When HgHfSe2 (R-3m) is calculated with r²SCAN+rVV10, the average net Bader charge per Hg atom is 0.04 e, the average net Bader charge per Hf atom is 2.06 e and the average net Bader charge per Se atom is -1.05 e.

We ran r2SCAN on GdTi6Sn4 (R-3m) and found that its average net Bader charge per Gd atom is 1.40 e, its average net Bader charge per Ti atom is 0.83 e and its average net Bader charge per Sn atom is -1.60 e.

We ran r2SCAN on AmSb5O12 (R-3m) and found that its average net Bader charge per Am atom is 2.21 e, its average net Bader charge per Sb atom is 2.68 e and its average net Bader charge per O atom is -1.30 e.

When Y8NiPd2 (C2/m) is calculated with r2SCAN, the average net Bader charge per Y atom is 1.08 e, the average net Bader charge per Ni atom is -2.92 e and the average net Bader charge per Pd atom is -2.87 e.

When Nd2NCl2F (Ibam) is calculated with r2SCAN, the average net Bader charge per Nd atom is 2.08 e, the average net Bader charge per N atom is -1.70 e, the average net Bader charge per Cl atom is -0.81 e and the average net Bader charge per F atom is -0.85 e.

We ran r²SCAN+rVV10 on KHg2AlBr4 (P1) and found that its average net Bader charge per K atom is 0.86 e, its average net Bader charge per Hg atom is -0.02 e, its average net Bader charge per Al atom is 2.36 e and its average net Bader charge per Br atom is -0.80 e.

We ran r²SCAN+U+rVV10 on Ag3CrCl8 (C222) and found that its average net Bader charge per Ag atom is 0.79 e, its average net Bader charge per Cr atom is 1.67 e and its average net Bader charge per Cl atom is -0.50 e.

We ran r²SCAN+rVV10 on Ba2Ca2BiAsO (I4mm) and found that its average net Bader charge per Ba atom is 1.29 e, its average net Bader charge per Ca atom is 1.43 e, its average net Bader charge per Bi atom is -1.90 e, its average net Bader charge per As atom is -2.00 e and its average net Bader charge per O atom is -1.53 e.

When Ca3Ag2Sn4 (C2/m) is calculated with r2SCAN, the average net Bader charge per Ca atom is 1.39 e, the average net Bader charge per Ag atom is -0.52 e and the average net Bader charge per Sn atom is -0.78 e.

We ran r2SCAN on Mn3Ni12Si (P4/mmm) and found that its average net Bader charge per Mn atom is 0.68 e, its average net Bader charge per Ni atom is -0.21 e and its average net Bader charge per Si atom is 0.42 e.

We ran r2SCAN on Fe2RhPt6 (C2/m) and found that its average net Bader charge per Fe atom is 0.90 e, its average net Bader charge per Rh atom is 0.24 e and its average net Bader charge per Pt atom is -0.34 e.

When NiHfTe (Cmcm) is calculated with r²SCAN+rVV10, the average net Bader charge per Ni atom is -1.01 e, the average net Bader charge per Hf atom is 1.67 e and the average net Bader charge per Te atom is -0.66 e.

We ran r2SCAN on TaPd5Pt6 (Immm) and found that its average net Bader charge per Ta atom is 1.87 e, its average net Bader charge per Pd atom is 0.03 e and its average net Bader charge per Pt atom is -0.33 e.

We ran r2SCAN on Mg5Ge3 (I4/mcm) and found that its average net Bader charge per Mg atom is 1.51 e and its average net Bader charge per Ge atom is -2.51 e.

When Mg2Hg2OF6 (Fd-3m) is calculated with r2SCAN, the average net Bader charge per Mg atom is 1.79 e, the average net Bader charge per Hg atom is 1.22 e, the average net Bader charge per O atom is -0.94 e and the average net Bader charge per F atom is -0.85 e.

When Ca3Y2Pt4 (P21/c) is calculated with r2SCAN, the average net Bader charge per Ca atom is 1.33 e, the average net Bader charge per Y atom is 1.74 e and the average net Bader charge per Pt atom is -1.87 e.

We ran r²SCAN+U on ytterbium iron garnet (Yb3Fe5O12) and found that its average net Bader charge per Yb atom is 2.18 e, its average net Bader charge per Fe atom is 1.84 e and its average net Bader charge per O atom is -1.31 e.

When Zn5Al4 (I4/mmm) is calculated with r2SCAN, the average net Bader charge per Zn atom is -0.36 e and the average net Bader charge per Al atom is 0.45 e.

When L12 La3In (Pm-3m) is calculated with r2SCAN, the average net Bader charge per La atom is 0.58 e and the average net Bader charge per In atom is -1.74 e.

We ran r2SCAN on Li6Sn4O11 (P-1) and found that its average net Bader charge per Li atom is 0.90 e, its average net Bader charge per Sn atom is 2.53 e and its average net Bader charge per O atom is -1.41 e.

When CoSi2 (Cmce) is calculated with r2SCAN, the average net Bader charge per Co atom is -0.91 e and the average net Bader charge per Si atom is 0.46 e.

When NiAs-type IrSn is calculated with r2SCAN, the average net Bader charge per Ir atom is -0.92 e and the average net Bader charge per Sn atom is 0.92 e.

When SrCuSn (Imm2) is calculated with r2SCAN, the average net Bader charge per Sr atom is 1.34 e, the average net Bader charge per Cu atom is -0.51 e and the average net Bader charge per Sn atom is -0.83 e.

When CuPd2Br6 (C2/c) is calculated with r²SCAN+U+rVV10, the average net Bader charge per Cu atom is 0.72 e, the average net Bader charge per Pd atom is 0.50 e and the average net Bader charge per Br atom is -0.29 e.